Simulation summary

r2SCAN with semicore states predicts that an O atom (bonded to 3 Ga at 1.80 to 1.94 Å) in amorphous ternary oxide containing indium and gallium in a mole ratio of 1 to 5 (defect-free, quenched sample 2) (remark: such values missed their lab check; a learned potential made the glass) has a ¹⁷O QCC (C_Q) of 5.00 MHz.
HSE06 on r2SCAN geometries predicts that an O atom (bonded to 2 In and 2 Ga; 2.62 Å from the defect) at interstitial H (charge -1; as a hydroxyl; nearest metals Ga at 2.4 Å, In at 2.6 Å, In at 2.6 Å, Zn at 3.0 Å and Ga at 3.2 Å) in a-InGaZnO₄ obtained at a quenching rate of 270 K ps⁻¹ (remark: such values missed their lab check; a learned potential made the glass; it may ionize in a larger cell; metals trap two of the electrons, and in HSE06 such forms are almost never as stable as charge +1; includes a lasting rearrangement of the glass) has a ¹⁷O QCC (C_Q) of -2.81 MHz.
r2SCAN with semicore states gives an O atom (bonded to 4 In at 2.05 to 2.28 Å) in am-In₂O₃ (defect-free, quenched sample 2) (remark: such values missed their lab check; a learned potential made the glass) a ¹⁷O QCC (C_Q) of -2.22 MHz.
DFT (r2SCAN) gives an O atom (bonded to 3 In; 3.84 Å from the defect) at an O vacancy (charge 0; the missing O was bonded to 3 In; nearest metals In at 1.8 Å, In at 1.8 Å, In at 3.0 Å, In at 3.2 Å and In at 3.5 Å) in amorphous oxide with a metal composition of In:Ga:Zn = 10:1:1 (remark: such values missed their lab check; a learned potential made the glass) a ¹⁷O QCC (C_Q) of 5.73 MHz and an EFG asymmetry parameter η of 0.57.
DFT (r2SCAN) predicts that an O atom (bonded to 3 Ga at 1.83 to 1.90 Å) (the lower in coupling of 2 such) in am-Ga₂O₃ (defect-free, quenched sample 4) (remark: such values missed their lab check; a learned potential made the glass) has a ¹⁷O QCC (C_Q) of 4.95 MHz and an EFG asymmetry parameter η of 0.32.
LAK on r2SCAN geometries predicts that an O atom (bonded to 3 Zn at 1.87 to 1.92 Å) in amorphous In-Ga-Zn oxide (In:Ga:Zn = 1:3:6) (defect-free, quenched sample 1) (remark: such values missed their lab check; a learned potential made the glass; the sign means little, as η is near 1) has a ¹⁷O QCC (C_Q) of -2.58 MHz.
LAK on r2SCAN geometries predicts that an O atom (bonded to 4 In; 2.64 Å from the defect) at an O vacancy holding two H (charge +2; as one H on metal and a hydroxyl; the missing O was bonded to 3 In; nearest metals In at 1.8 Å, In at 2.2 Å, In at 2.3 Å, In at 3.7 Å and In at 3.7 Å) in amorphous In-Ga oxide (In:Ga = 3:1) (remark: such values missed their lab check; a learned potential made the glass) has a ¹⁷O QCC (C_Q) of 2.09 MHz.
LAK on r2SCAN geometries gives an O atom (bonded to 1 In, 1 Ga and 2 Zn at 1.89 to 2.52 Å) in amorphous In-Ga-Zn oxide (In:Ga:Zn = 2:1:3) (defect-free, quenched sample 1) (remark: such values missed their lab check; a learned potential made the glass; the sign means little, as η is near 1) a ¹⁷O QCC (C_Q) of 3.31 MHz.
DFT (r2SCAN) predicts that an O atom (bonded to 3 In and 1 Zn; 2.79 Å from the defect) at an O vacancy (charge 0; the missing O was bonded to 3 In and 1 Ga; nearest metals Ga at 1.6 Å, In at 1.8 Å, In at 2.4 Å, In at 2.7 Å and In at 3.4 Å) in amorphous In-Ga-Zn oxide (In:Ga:Zn = 3:1:1) (remark: such values missed their lab check; a learned potential made the glass) has a ¹⁷O QCC (C_Q) of -3.76 MHz and an EFG asymmetry parameter η of 0.73.
LAK on r2SCAN geometries gives an O atom (bonded to 1 Ga and 2 Zn; 2.91 Å from the defect) at an O vacancy holding one H (charge +1; as H on metal; the missing O was bonded to 3 In and 1 Zn; nearest metals Zn at 1.9 Å, In at 2.1 Å, In at 2.5 Å, In at 2.6 Å and Zn at 3.5 Å) in amorphous oxide with a metal composition of In:Ga:Zn = 2:1:1 (remark: such values missed their lab check; a learned potential made the glass; the sign means little, as η is near 1) a ¹⁷O QCC (C_Q) of -4.27 MHz.
LAK on r2SCAN geometries gives an O atom (neighbours Zn at 1.87 Å (which has 4 O), Zn at 2.07 Å (4 O), In at 2.10 Å (5 O), Zn at 2.44 Å (5 O); 3.99 Å from the defect) at an O vacancy (charge 0; the missing O was bonded to 1 Ga and 2 Zn; nearest metals Ga at 1.5 Å, Zn at 1.7 Å, Zn at 1.7 Å, Zn at 3.4 Å and Zn at 3.4 Å) in amorphous In-Ga-Zn oxide (In:Ga:Zn = 1:1:4) (remark: such values missed their lab check; a learned potential made the glass) a ¹⁷O QCC (C_Q) of 2.67 MHz and an EFG asymmetry parameter η of 0.56.
LAK on r2SCAN geometries predicts that an O atom (bonded to 1 In and 3 Zn; 3.75 Å from the defect) at interstitial H (charge +1; as a hydroxyl; nearest metals Zn at 2.3 Å, In at 2.7 Å, Zn at 2.7 Å, Zn at 2.8 Å and In at 2.8 Å) in amorphous ternary oxide containing indium and zinc in a mole ratio of 1 to 3 (remark: such values missed their lab check; a learned potential made the glass) has a ¹⁷O QCC (C_Q) of 1.96 MHz.
HSE06 on r2SCAN geometries gives an O atom (bonded to 2 In, 1 Ga and 1 Zn; to 1 In, 1 Ga and 1 Zn without the defect; 2.54 Å from the defect) at an O vacancy holding one H (charge +1; as H on metal; the missing O was bonded to 2 In, 1 Ga and 1 Zn; nearest metals Zn at 1.8 Å, In at 2.0 Å, In at 2.1 Å, Ga at 2.8 Å and Ga at 3.5 Å) in amorphous In-Ga-Zn oxide (In:Ga:Zn = 3:1:2) (remark: such values missed their lab check; a learned potential made the glass) a ¹⁷O QCC (C_Q) of 4.10 MHz.
HSE06 on r2SCAN geometries gives an O atom (bonded to 4 In; 3.35 Å from the defect) at an O vacancy (charge +2; the missing O was bonded to 2 In, 1 Ga and 1 Zn; nearest metals Zn at 2.0 Å, In at 2.3 Å, In at 2.4 Å, Ga at 2.5 Å and Ga at 2.7 Å) in amorphous oxide with a metal composition of In:Ga:Zn = 4:2:3 (remark: such values missed their lab check; a learned potential made the glass) a ¹⁷O QCC (C_Q) of -3.03 MHz.
LAK on r2SCAN geometries gives an O atom (bonded to 2 Ga and 1 Zn; 2.69 Å from the defect) at an O vacancy holding one H (charge -1; as H on metal; the missing O was bonded to 1 In and 3 Ga; nearest metals Ga at 1.8 Å, Ga at 2.2 Å, In at 2.2 Å, Ga at 2.4 Å and Ga at 3.0 Å) in amorphous In-Ga-Zn oxide (In:Ga:Zn = 1:3:2) (remark: such values missed their lab check; a learned potential made the glass; metals trap two of the electrons, and in HSE06 such forms are almost never as stable as charge +1; includes a lasting rearrangement of the glass) a ¹⁷O QCC (C_Q) of 4.27 MHz.
DFT (r2SCAN) gives an O atom (bonded to 1 Ga and 2 Zn; 2.83 Å from the defect) at interstitial H (charge -1; as H on metal; nearest metals Zn at 1.7 Å, Zn at 1.8 Å, Zn at 2.6 Å, Zn at 3.3 Å and Zn at 3.3 Å) in amorphous ternary oxide containing gallium and zinc in a mole ratio of 1 to 5 (remark: such values missed their lab check; a learned potential made the glass; usually not the lowest form at this charge) a ¹⁷O QCC (C_Q) of -4.56 MHz and an EFG asymmetry parameter η of 0.87.
HSE06 on r2SCAN geometries predicts that an O atom (bonded to 1 In and 2 Ga at 1.86 to 2.13 Å) in amorphous oxide with a metal composition of In:Ga:Zn = 3:2:1 (defect-free, quenched sample 2) (remark: such values missed their lab check; a learned potential made the glass) has a ¹⁷O QCC (C_Q) of 6.51 MHz.
r2SCAN with semicore states gives an O atom (bonded to 1 In, 1 Ga and 1 Zn at 1.82 to 2.04 Å) in amorphous In-Ga-Zn oxide (In:Ga:Zn = 1:1:2) (defect-free, quenched sample 5) (remark: such values missed their lab check; a learned potential made the glass) a ¹⁷O QCC (C_Q) of 5.35 MHz.
HSE06 on r2SCAN geometries gives an O atom (bonded to 1 In, 1 Ga and 1 Zn; 3.61 Å from the defect) at interstitial H (charge -1; as a hydroxyl; nearest metals Zn at 2.1 Å, In at 2.4 Å, Zn at 2.5 Å, Zn at 2.6 Å and Zn at 2.9 Å) in amorphous In-Ga-Zn oxide (In:Ga:Zn = 5:1:6) (remark: such values missed their lab check; a learned potential made the glass; the structure isn't a minimum in HSE06; it may ionize in a larger cell; metals trap two of the electrons, and in HSE06 such forms are almost never as stable as charge +1; includes a lasting rearrangement of the glass) a ¹⁷O QCC (C_Q) of 5.42 MHz.
DFT (r2SCAN) predicts that an O atom (bonded to 4 In; to 3 In without the defect; 3.93 Å from the defect) at an O vacancy holding one H (charge +1; as H on metal; the missing O was bonded to 3 In and 1 Zn; nearest metals In at 2.0 Å, In at 2.2 Å, Zn at 2.2 Å, In at 2.7 Å and In at 3.5 Å) in amorphous oxide with a metal composition of In:Ga:Zn = 5:1:3 (remark: such values missed their lab check; a learned potential made the glass) has a ¹⁷O QCC (C_Q) of 3.55 MHz and an EFG asymmetry parameter η of 0.26.
HSE06 on r2SCAN geometries predicts that an O atom (bonded to 2 Ga and 1 Zn at 1.82 to 1.96 Å) in amorphous In-Ga-Zn oxide (In:Ga:Zn = 1:4:1) (defect-free, quenched sample 1) (remark: such values missed their lab check; a learned potential made the glass) has a ¹⁷O QCC (C_Q) of 5.60 MHz.
DFT (r2SCAN) predicts that an O atom (bonded to 1 In, 1 Ga and 1 Zn at 1.79 to 2.12 Å) in amorphous oxide with a metal composition of In:Ga:Zn = 2:3:1 (defect-free, quenched sample 1) (remark: such values missed their lab check; a learned potential made the glass) has a ¹⁷O QCC (C_Q) of -5.31 MHz and an EFG asymmetry parameter η of 0.71.
HSE06 on r2SCAN geometries gives an O atom (bonded to 2 In and 1 Ga; 3.55 Å from the defect) at interstitial H (charge +1; as a hydroxyl; nearest metals Ga at 2.5 Å, Ga at 2.5 Å, In at 2.6 Å, Ga at 2.7 Å and In at 3.1 Å) in amorphous oxide with a metal composition of In:Ga:Zn = 2:2:1 (remark: such values missed their lab check; a learned potential made the glass) a ¹⁷O QCC (C_Q) of 6.18 MHz.
DFT (r2SCAN) gives an O atom (bonded to 2 In, 1 Ga and 1 Zn; 3.17 Å from the defect) at interstitial H (charge -1; as H on metal; nearest metals Zn at 1.6 Å, Zn at 1.7 Å, Ga at 2.8 Å, Zn at 3.3 Å and Ga at 3.3 Å) in amorphous oxide with a metal composition of In:Ga:Zn = 2:1:2 (remark: such values missed their lab check; a learned potential made the glass; usually not the lowest form at this charge) a ¹⁷O QCC (C_Q) of -1.82 MHz and an EFG asymmetry parameter η of 0.33.